{"compound": "In2TeO6", "space_group": "P321", "system": "O vacancy, site 6g at 0.13 0.59 0.27", "method": "r2SCAN with HSE06 band edges", "remark": "further charges may be stable", "no-phonon line energy for hole trapping by the defect in charge state +1 [eV]": 2.00, "reorganisation energy λ for hole capture by a centre of charge +1 [eV]": 1.14, "average phonon energy for hole capture in charge state +1 [meV]": 47, "lower limit of the Huang-Rhys parameter for hole capture at q = +1": 24.3, "classical barrier ΔE_b for non-radiative hole capture in the +1 charge state [eV]": 0.16, "free-to-bound emission peak (radiative hole capture, initial q = +1) [eV]": 0.85}
{"compound": "C7H11MnN2O4P", "space_group": "P21, no. 4", "method": "r2SCAN+rVV10", "E_f [eV/atom]": -0.59}
{"compound": "ZrMo2O8 (zirconium molybdate)", "space_group": "C2/m, no. 12", "system": "Al_Zr, at the defect's most favorable μ limit", "method": "r2SCAN+rVV10 with HSE06 band edges", "remark": "further charges may be stable", "defect formation enthalpy with the Fermi energy at midgap [eV]": 1.01}
{"compound": "(001)-oriented CoVB3 surface", "space_group": "Cmcm, no. 63", "system": "outermost layer CoVB3, subsurface CoVB3", "method": "r²SCAN", "mean of the two principal surface stresses (tension positive) [N/m]": 3.8}
{"compound": "stannite Cu2HgGeS4", "space_group": "I-42m", "system": "(101) surface, ending in half a plane of Hg over S, from the bulk band edges", "method": "r²SCAN", "electron affinity χ [eV]": 4.68}
{"compound": "AlTaO4 (aluminum tantalate)", "space_group": "C2/m, no. 12", "system": "(001) face, outermost layer 2 O, subsurface Al, from the bulk band edges", "method": "r²SCAN", "electron affinity χ [eV]": 2.89}
{"compound": "FeTaAs", "space_group": "Pnma, no. 62", "method": "r²SCAN", "distance between the nearest iron and arsenic atoms [Å]": 2.34, "distance between the nearest tantalum and arsenic atoms [Å]": 2.66}
{"compound": "HgTe", "space_group": "F-43m", "system": "(111) surface, ending in Te over Hg", "method": "r2SCAN+rVV10", "WF [eV]": 5.99, "experimental value": "HgTe (F-43m): work function 5.9 eV"}
{"compound": "Mo10Ag6O33", "space_group": "P-1, no. 2", "system": "Sr_Ag, 2i, frac. coords. 0.16 0.48 0.21, atomic μ fixed by the host's decomposition phases", "method": "r2SCAN with HSE06 band edges", "remark": "further charges may be stable", "defect formation enthalpy with the Fermi energy at midgap [eV]": 0.06}
{"compound": "zinc-blende ZnS", "system": "nearest-neighbor V_Zn–Na_Zn pair", "method": "HSE", "remark": "the host may rearrange around Na_Zn–v_Zn(0); Na_Zn–v_Zn can rearrange into a lower defect", "total magnetic moment in charge state 0 [Bohr magnetons]": 1}
{"compound": "KPO3NH3 (monopotassium phosphoramidate)", "space_group": "P21/c, no. 14", "system": "(011) face, outermost layer O, subsurface OH, from the bulk band edges", "method": "HSE", "electron affinity χ [eV]": 0.47}
{"compound": "(001)-oriented CoMgP4O12 surface", "space_group": "C2/c, no. 15", "system": "outermost layer O, subsurface O and O, from the bulk band edges", "method": "HSE", "ionization potential [eV]": 9.21}